DFT results

1. Zn3Pd (space group I4/mmm), neutral V_Zn (site 1 of 2), 36-site supercell, μ_Zn at the Zn-rich limit: optPBE-vdW (remark: doubtful: it includes the strain energy of another functional's geometry) formation energy 0.55 eV
2. InSbS (space group Pm): r2SCAN+D3(BJ) electron effective mass 0.33 electron masses
3. Zn4Al (space group R-3m), (10-11) surface, 9.6 Å film: r2SCAN meta-GGA surface energy 0.85 J/m²
4. Li2PtF6 (space group P42/mnm), (100) surface, 7.0 Å film: HSE06 hybrid DFT theoretical smallest direct gap 0.359 eV